We ran rev-vdW-DF2 on Si₂H₆(ads) → SiH₃SiH₂(ads) + H(ads) on Mo(110) at a N(CH₃)₂ precoverage of 4.5 nm⁻² (simulation cell of 1.12 nm² in the surface plane) (remark: this method missed its lab check on clean surfaces' barriers; the layer rearranges into a higher form than its reference, and a lower one may exist; an adsorbed state may be short-lived; the saddle is mainly another motion than the bond's breaking) and found that its activation energy of the reverse reaction from the separately adsorbed products is 2.73 eV.
When the reaction CO* → C* + O* on Si-terminated CoSi2(111) precovered with 16.1 Si per nm² (simulation cell of 1.12 nm² in the surface plane) is calculated with RPBE//rev-vdW-DF2 (remark: the surface itself rearranges), the activation energy of the reverse reaction from the separately adsorbed products is 1.36 eV.
When the decomposition of surface-bound O₃ to surface-bound O₂ and O on Rh(111) already carrying 9.9 O adatoms per nm² (simulation cell of 1.01 nm² in the surface plane) is calculated with rev-vdW-DF2 (remark: this method missed its lab check on clean surfaces' barriers; the layer rearranges into a higher form than its reference, and a lower one may exist; the saddle has no imaginary mode on a rigid slab; the search may have missed a lower arrangement of the layer), the activation energy of the reverse reaction from the separately adsorbed products is 1.53 eV.
When the reaction Sc(Cp)* → Sc(cyclo[CCHCHCHCH])* + H* on Al/Sc-terminated Al3Sc(111) precovered with 13.8 Al per nm² (simulation cell of 1.16 nm² in the surface plane) is calculated with RPBE//rev-vdW-DF2 (remark: the surface itself rearranges), the activation energy of the reverse reaction from the separately adsorbed products is 1.33 eV.
When the reaction Al(acac)* → Al* + acac* on Al-terminated θ-CuAl2(001) precovered with 10.9 O per nm² (1.46 nm² cell, acac: acetylacetonate) is calculated with r2SCAN+rVV10//rev-vdW-DF2 (remark: the same calculation in rev-vdW-DF2 missed its lab check on clean surfaces' barriers; the surface itself rearranges; the layer has a lower arrangement that the search missed; the saddle has no imaginary mode on a rigid slab; counts from the reactant's rearranged layer; the top may be too high, as its layer is in a higher form than the reactant's; may include a further rebuilding of the surface; the barrier may be too low, as DFT didn't follow the whole path), the activation energy of the reverse reaction from the separately adsorbed products is 2.43 eV.
When SiH₂* decomposition to SiH* + H* over Co/Si-terminated CoSi(100) with 12.8 atoms/nm² of predeposited silicon (simulation cell of 1.17 nm² in the surface plane) is calculated with rev-vdW-DF2 (remark: this method missed its lab check on clean surfaces' barriers; the surface itself rearranges; the layer rearranges into a higher form than its reference, and a lower one may exist), the activation energy of the reverse reaction from the separately adsorbed products is 0.61 eV.
When the reaction SiI* + H* → HI* + Si* on Si-terminated tetragonal MoSi2(112) precovered with 7.3 Si per nm² (simulation cell of 1.24 nm² in the surface plane) is calculated with optB88-vdW//rev-vdW-DF2 (remark: the same calculation in rev-vdW-DF2 missed its lab check on clean surfaces' barriers; an adsorbed state may be short-lived; the surface itself rearranges; the layer rearranges into a lower form than its reference; the search may have missed a lower arrangement of the layer; only an estimate, as no saddle converged), the activation energy of the reverse reaction from the separately adsorbed products is 1.15 eV.
We ran r2SCAN+rVV10//rev-vdW-DF2 on BH decomposition (BH* → B* + H*) over F-modified Ir(211) with 14.6 F adatoms per nm² (simulation cell of 1.09 nm² in the surface plane) (remark: the same calculation in rev-vdW-DF2 missed its lab check on clean surfaces' barriers; the layer rearranges into a higher form than its reference, and a lower one may exist; an adsorbed state may be short-lived; the layer has a lower arrangement that the search missed; the layer rearranges into a lower form than its reference; the products may have a lower form, or attract) and found that its activation energy of the reverse reaction from the separately adsorbed products is 0.36 eV.
We ran rev-vdW-DF2 on the decomposition of surface-bound RuO₂ to surface-bound RuO and O on Ru(0001) with 3.9 coadsorbed C atoms per nm² (simulation cell of 1.02 nm² in the surface plane) (remark: this method missed its lab check on clean surfaces' barriers; the layer rearranges into a higher form than its reference, and a lower one may exist; the search may have missed a lower arrangement of the layer) and found that its activation energy of the reverse reaction from the separately adsorbed products is 0.44 eV.
We ran optB88-vdW//rev-vdW-DF2 on Si₃H₈* → SiH₃SiHSiH₃* + H* on Si-terminated C54-TiSi₂(111) with 10.3 Cl/nm² preadsorbed (simulation cell of 1.36 nm² in the surface plane) (remark: the same calculation in rev-vdW-DF2 missed its lab check on clean surfaces' barriers; the surface itself rearranges; the layer rearranges into a lower form than its reference; an adsorbed state may be short-lived; the layer rearranges into a higher form than its reference, and a lower one may exist; the layer has a lower arrangement that the search missed; counts from the reactant's rearranged layer; the top may be too high, as its layer is in a higher form than the reactant's; may include a further rebuilding of the surface) and found that its activation energy of the reverse reaction from the separately adsorbed products is 1.96 eV.
We ran rev-vdW-DF2 on the reaction HCl* → Cl* + H* on Al/Ni-terminated NiAl(110) precovered with 8.5 O per nm² (simulation cell of 0.94 nm² in the surface plane) (remark: this method missed its lab check on clean surfaces' barriers; the surface itself rearranges; the layer rearranges into a higher form than its reference, and a lower one may exist; the barrier may be too high, as the path starts above the reactants' lowest state) and found that its activation energy of the reverse reaction from the separately adsorbed products is 1.19 eV.